DFT results

* NaBi(BO3)2 [R-3]: DFT-r2SCAN holes' distance to the next band at their edge 0.20 eV, holes' least distance to the next band, among the states near their edge 0.00 eV, distance from the holes' edge to the other spin's 0.00 eV